Calculated properties

an O vacancy with added H near the interface of amorphous Hf0.5Zr0.5O2 on amorphous SiO2, 0.3 Å into the amorphous Hf0.5Zr0.5O2 from interface 1 by DFT-r2SCAN (remark: one site in one model; a metastable level in HSE06; the passivant doesn't stay bonded at the defect; includes a wider rearrangement of the stack; the same calculation in HSE06 missed its lab check) → transition level above valence band of amorphous Hf0.5Zr0.5O2 (+3/+2) 4.12 eV